ordered Mg0.5Zn0.5Se0.75Te0.25 (space group P3m1) by DFT-r2SCAN -> wavenumber of the lowest-lying optical phonon at the Brillouin zone centre (negative if imaginary) 36.46 cm^-1
C4H6Cl10Si4 (space group P-1), at 4 GPa by HSE06+D3(BJ) -> wavenumber of the lowest-lying optical phonon at the Brillouin zone centre (negative if imaginary) 69.56 cm^-1
NaInS2 (space group I-42d) by PET-OMat-S (machine-learned potential) -> wavenumber of the lowest-lying optical phonon at the Brillouin zone centre (negative if imaginary) 76.67 cm^-1
Ba2BiPO6 (space group Fm-3m) by DFT-r2SCAN -> wavenumber of the lowest-lying optical phonon at the Brillouin zone centre (negative if imaginary) 108.8 cm^-1
MoCr2AlC2 (space group P6_3/mmc) by PET-OMat-S (machine-learned potential) -> wavenumber of the lowest-lying optical phonon at the Brillouin zone centre (negative if imaginary) 52.46 cm^-1
ordered Hf0.5Zr0.5V3Ge2 (space group Amm2) by DFT-PBEsol -> wavenumber of the lowest-lying optical phonon at the Brillouin zone centre (negative if imaginary) -52.33 cm^-1
ordered Hg0.375Zn0.625S0.875Se0.125 (space group P3m1) by Stillinger-Weber (force field) -> wavenumber of the lowest-lying optical phonon at the Brillouin zone centre (negative if imaginary) 25.02 cm^-1
PdFeCo6 (space group Cmmm) by DFT-r2SCAN -> wavenumber of the lowest-lying optical phonon at the Brillouin zone centre (negative if imaginary) 77.63 cm^-1
LaAsS4 (space group I41/a) by DFT-PBEsol -> wavenumber of the lowest-lying optical phonon at the Brillouin zone centre (negative if imaginary) 56.58 cm^-1
Zr2Au4Mg3 (space group P-3m1) by PET-MAD-S 1.6 (machine-learned potential) -> wavenumber of the lowest-lying optical phonon at the Brillouin zone centre (negative if imaginary) 14.20 cm^-1
hafnium silicate (HfSiO4) (space group Pmmm) by DFT-PBEsol -> wavenumber of the lowest-lying optical phonon at the Brillouin zone centre (negative if imaginary) -231.3 cm^-1, average high-frequency dielectric constant 4.449, directionally averaged long-wavelength refractive index 2.109; vs observed: HfSiO4 (phase not stated): electronic permittivity 3.8
CaNi5AlGa (space group Cmcm) by PET-OMat-S (machine-learned potential) -> wavenumber of the lowest-lying optical phonon at the Brillouin zone centre (negative if imaginary) 68.10 cm^-1